formula & symmetry & theory & reflectance at 450 nm [%] & reflectance at 550 nm [%] & reflectance at 633 nm [%] & reflectance at 650 nm [%] \\
\hline
monoclinic Y$_3$IrC$_4$ & C2/m, no. 12 & r²SCAN & 40 & 43 & 49 & 50 \\
hexagonal TaNiZn & P-62m, no. 189 & r²SCAN & 55 & 55 & 55 & 55 \\
monoclinic AuSb$_2$P & Cm, no. 8 & r²SCAN & 68 & 65 & 67 & 67 \\
cubic Sr$_2$Rh & Fm-3m, no. 225 & r²SCAN & 48 & 51 & 56 & 56 \\
orthorhombic Zr$_5$Ir$_2$Bi$_2$ & Cmce, no. 64 & r²SCAN & 45 & 45 & 48 & 49 \\
monoclinic Ba$_2$PtSn$_2$ & C2/m, no. 12 & r²SCAN & 44 & 40 & 40 & 40 \\
orthorhombic La$_5$AuSe$_4$ & Immm, no. 71 & r2SCAN+rVV10 & 19 & 22 & 39 & 44 \\
monoclinic Y$_6$As$_2$P$_3$Se & C2/m, no. 12 & r²SCAN & 34 & 33 & 33 & 33 \\